Calculated properties

According to hybrid DFT (HSE06), KAc(SO4)2 (P-1) has a computed least direct gap of 7.90 eV, a computed band gap with spin-orbit coupling of 7.88 eV and a computed least direct gap with spin-orbit coupling of 7.90 eV.
According to DFT (r2SCAN), Ca2Au4In3 (Cmce) has a field gradient Vzz (Ca) of 1.69 ×10²¹ V/m², a field gradient's asymmetry (Ca) of 0.53, a quadrupole coupling size (Ca) of 1.66 MHz and a highest NQR line (Ca) of 0.346 MHz.
According to DFT (r2SCAN), Ru$_2$NiZr$_3$ (No. 123) has an energy of formation of -0.57 eV per atom.
According to DFT (r2SCAN), Mg6PdCu (I4/mmm) has a bulk modulus of 54 GPa.
At the DFT (r2SCAN) level, PtGe$_2$ (No. 58) shows a computed band gap of 0.00 eV. Measurements on it find a band gap of 0 eV (metallic, no gap).
According to r2SCAN+rVV10, Mo$_3$WSe$_8$ (No. 187) has an elastic constant (C11) of 190 GPa, an elastic constant (C12) of 45.2 GPa, an elastic constant (C13) of 11.3 GPa, an elastic constant (C33) of 48.1 GPa and an elastic constant (C44) of 15.7 GPa.
At the r2SCAN with spin–orbit coupling level, Na2Pb3Te4 (C2/m) shows a valence spin splitting of 0.00 meV, a valence spin splitting coefficient α of 0.00 eV Å, a conduction spin splitting of 0.00 meV and a conduction spin splitting coefficient α of 0.00 eV Å.
According to DFT (r2SCAN), SnMg$_2$Sc (No. 123) has an interband ε2 (0.5 eV) of 23, an interband ε2 (0.75 eV) of 23, an interband ε2 (1 eV) of 21, an interband ε2 (1.25 eV) of 18, an interband ε2 (1.5 eV) of 17 and an interband ε2 (2 eV) of 18.
At the DFT (r2SCAN) level, Pd$_4$SbAs (No. 36) shows a states at the Fermi level of 0.27 per eV per atom.
At the DFT (r2SCAN) level, Ge7Si9 (P1) shows a bulk modulus of 86 GPa.
At the DFT (r2SCAN) level, LaCu9Zn3 (C2/m) shows a resistivity times mean free path along worst axis of 17.3 ×10⁻¹⁶ Ω m².
According to r2SCAN+U, V$_4$OF$_{11}$ (No. 1) has an electrons per atom (filled shells, V 3d) of 2.9, a band centre from the valence band top (filled shells, V 3d) of -2.87 eV, an electrons per atom (filled shells, O 2p) of 4.6, a band centre from the valence band top (filled shells, O 2p) of -4.00 eV, an electrons per atom (filled shells, F 2p) of 5.6 and a band centre from the valence band top (filled shells, F 2p) of -5.06 eV.
At the DFT (r2SCAN) level, Nd2B5 (C2/c) shows an electrons per atom (filled shells, Nd 5d) of 2.0, a band centre from the Fermi level (filled shells, Nd 5d) of -2.85 eV, an electrons per atom (filled shells, B 2p) of 2.4 and a band centre from the Fermi level (filled shells, B 2p) of -4.50 eV.
According to r2SCAN+rVV10, NbK$_2$Cl$_6$ (No. 128) has an energy of formation of -1.97 eV per atom. When NbK2Cl6 (Fm-3m) is measured, the formation enthalpy is -1.836 eV/atom.
At the DFT (r2SCAN) level, Co$_2$TiSc (No. 123) shows a reflectance (450 nm) of 56 %, a reflectance (550 nm) of 51 %, a reflectance (633 nm) of 48 % and a reflectance (650 nm) of 47 %.
According to DFT (r2SCAN), Rh$_4$NiCa$_2$B$_4$ (No. 69) has a nearest neighbours (Ni–B) of 2.05 Å, a nearest neighbours (Rh–B) of 2.12 Å and a nearest neighbours (Ca–B) of 2.96 Å.
According to r2SCAN+U, Cu$_3$Pb$_2$B$_4$O$_{11}$ (No. 13) has a net moment of 0.05 μB per atom.
At the DFT (r2SCAN) level, Nb$_4$YN$_6$ (No. 63) shows a mean Bader charge (Y) of 2.05 e, a mean Bader charge (Nb) of 2.04 e and a mean Bader charge (N) of -1.70 e.
According to r2SCAN shifted to the HSE06 gap with spin–orbit coupling, N$_2$H$_8$PaF$_7$ (No. 14) has an onset of direct absorption at 1 per μm of 5.98 eV, a computed onset above band gap of 0.01 eV, an onset of direct absorption at 10 per μm of 6.32 eV, a direct absorption at 589 nm of 0.00 per μm and an efficiency of an ideal solar cell 0.5 μm thick by direct absorption of 0.0 %.
At the r2SCAN+U level, CoMn$_2$Ti$_3$P$_6$O$_{24}$ (No. 1) shows an electrons per atom (filled shells, Co 3d) of 7.1, a band centre from the valence band top (filled shells, Co 3d) of -2.18 eV, an electrons per atom (filled shells, Mn 3d) of 5.1, a band centre from the valence band top (filled shells, Mn 3d) of -2.85 eV, an electrons per atom (filled shells, Ti 3d) of 1.9 and a band centre from the valence band top (filled shells, Ti 3d) of -5.38 eV.
According to r2SCAN+rVV10, C8H9NO3 (P-1) has an elastic constant (C44) of 5.3 GPa, an elastic constant (C55) of 19.5 GPa, an elastic constant (C66) of 9.0 GPa, an elastic constant (C14) of 0.4 GPa, an elastic constant (C15) of -14.4 GPa and an elastic constant (C16) of -5.0 GPa.
According to DFT (r2SCAN), CoCa$_3$C$_4$ (No. 12) has a shear modulus of 32.3 GPa, a Young's modulus of 84.9 GPa, a Poisson ratio of 0.31, a density of 3.11 g/cm³, a hydrostatic bulk modulus of 73.6 GPa and a universal anisotropy index of 5.9.
According to DFT (r2SCAN), FeCr$_2$Ge (No. 40) has an electrons per atom (filled shells, Cr 3d) of 5.1, a band centre from the Fermi level (filled shells, Cr 3d) of -2.36 eV, an electrons per atom (filled shells, Fe 3d) of 6.8, a band centre from the Fermi level (filled shells, Fe 3d) of -2.68 eV, an electrons per atom (filled shells, Ge 4s) of 1.4 and a band centre from the Fermi level (filled shells, Ge 4s) of -9.92 eV.
According to DFT (r2SCAN), Pt4Au (Immm) has a nearest neighbours (Pt–Pt) of 2.76 Å and a nearest neighbours (Au–Au) of 2.82 Å.